{"compound": "NbCoRhIn", "space_group": "F-43m", "method": "r²SCAN", "site-projected magnetic moment of Nb [Bohr magnetons]": 0.09, "site-projected magnetic moment of Co [Bohr magnetons]": 1.72, "site-projected magnetic moment of Rh [Bohr magnetons]": 0.26}
{"compound": "Ni2Rh", "space_group": "Cmcm", "method": "r²SCAN", "site-projected magnetic moment of Rh [Bohr magnetons]": 0.92}
{"compound": "Cu2PaF8", "space_group": "I-42m", "method": "r²SCAN", "site-projected magnetic moment of Cu [Bohr magnetons]": 0.46, "site-projected magnetic moment of Pa [Bohr magnetons]": -0.05}
{"compound": "Tl2IrBr2F4", "space_group": "C2/m", "method": "r2SCAN+rVV10", "site-projected magnetic moment of Ir [Bohr magnetons]": 0.51, "site-projected magnetic moment of F [Bohr magnetons]": 0.06}
{"compound": "Ba2Ag2US5", "space_group": "C2/m", "method": "r2SCAN+rVV10", "site-projected magnetic moment of U [Bohr magnetons]": 1.93}
{"compound": "Cs2CuBrCl3", "space_group": "I4mm", "method": "r2SCAN+rVV10", "site-projected magnetic moment of Cu [Bohr magnetons]": 0.57, "site-projected magnetic moment of Br [Bohr magnetons]": 0.08}
{"compound": "CoNi14As", "space_group": "Amm2", "method": "r²SCAN", "site-projected magnetic moment of Co [Bohr magnetons]": 1.76}
{"compound": "LiTlPuCl6", "space_group": "P-31c", "method": "r2SCAN+rVV10", "site-projected magnetic moment of Pu [Bohr magnetons]": 3.87}
{"compound": "CsAgCmSe3", "space_group": "Cmcm", "method": "r2SCAN+rVV10", "site-projected magnetic moment of Ag [Bohr magnetons]": -0.11, "local magnetic moment on Cm [Bohr magnetons]": 6.65}
{"compound": "SrCu2GaF8", "space_group": "P-1", "method": "r2SCAN+U", "site-projected magnetic moment of Cu [Bohr magnetons]": 0.42}
{"compound": "LaNpO2S", "space_group": "P3m1", "method": "r²SCAN", "site-projected magnetic moment of Np [Bohr magnetons]": 3.28}
{"compound": "AmOI", "space_group": "P4/nmm", "method": "r2SCAN+rVV10", "site-projected magnetic moment of Am [Bohr magnetons]": 5.43, "site-projected magnetic moment of O [Bohr magnetons]": -0.07}
{"compound": "Rb3Mn4F12", "space_group": "Im-3m", "method": "r2SCAN+U", "site-projected magnetic moment of Mn [Bohr magnetons]": 4.10, "site-projected magnetic moment of F [Bohr magnetons]": 0.04}
{"compound": "VNi3Rh", "space_group": "Cm", "method": "r²SCAN", "site-projected magnetic moment of V [Bohr magnetons]": -0.07, "site-projected magnetic moment of Rh [Bohr magnetons]": 0.26}
{"compound": "K3Pu3GeS8", "space_group": "R-3m", "method": "r2SCAN+rVV10", "site-projected magnetic moment of Pu [Bohr magnetons]": 4.37, "site-projected magnetic moment of Ge [Bohr magnetons]": -0.10}
{"compound": "Ca6TaO8", "space_group": "Fm-3m", "method": "r²SCAN", "site-projected magnetic moment of Ta [Bohr magnetons]": 0.07}
{"compound": "RhPd14Ga", "space_group": "Amm2", "method": "r²SCAN", "site-projected magnetic moment of Rh [Bohr magnetons]": 1.04}
{"compound": "NaPb2OsO6", "space_group": "P2_1/c", "method": "r²SCAN", "site-projected magnetic moment of Os [Bohr magnetons]": 0.50}
{"compound": "AgNpBr4", "space_group": "P2/m", "method": "r2SCAN+rVV10", "site-projected magnetic moment of Np [Bohr magnetons]": 3.74}
{"compound": "YMg2Ni9", "space_group": "R-3m", "method": "r²SCAN", "site-projected magnetic moment of Y [Bohr magnetons]": -0.06}
{"compound": "LiBaCeCl6", "space_group": "P-31c", "method": "r2SCAN+U", "site-projected magnetic moment of Ce [Bohr magnetons]": 0.99}
{"compound": "Ti2MnNiIr2Ga2", "space_group": "P-4m2", "method": "r²SCAN", "site-projected magnetic moment of Ti [Bohr magnetons]": -0.18, "site-projected magnetic moment of Mn [Bohr magnetons]": 3.44, "site-projected magnetic moment of Ni [Bohr magnetons]": -0.56, "site-projected magnetic moment of Ga [Bohr magnetons]": -0.03}
{"compound": "RbNaMnCl6", "space_group": "P312", "method": "r2SCAN+U+rVV10", "site-projected magnetic moment of Mn [Bohr magnetons]": 3.15, "site-projected magnetic moment of Cl [Bohr magnetons]": -0.05}
{"compound": "AgAu2F8", "space_group": "C2", "method": "r²SCAN", "site-projected magnetic moment of Ag [Bohr magnetons]": 0.50}